DFT results

- CaMg$_6$Cu$_6$ intermetallic (space group P6/mmm, No. 191): r2SCAN cell length a 5.233 Å, cell parameter along the c axis 9.175 Å
- scandium indium nitride ScIn$_4$N$_5$ (space group Cm, No. 8), neutral nitrogen self-interstitial ($\mathrm{N_{i}}$), 30-atom cell: PBEsol total spin moment per cell 1.072 μ_B, largest single-site spin moment (m$_{max}$) 0.273 μ_B
- praseodymium titanium germanide PrTiGe (space group P4/nmm, No. 129), (100) surface, 4.0 Å film: PBEsol magnetic moment 1.14 Bohr magnetons per atom
- zirconium germanide Zr$_3$Ge$_2$ (space group P4/mbm, No. 127): optB88-vdW N(E) within ~0.4 eV of E$_F$ 0.727 states/eV per atom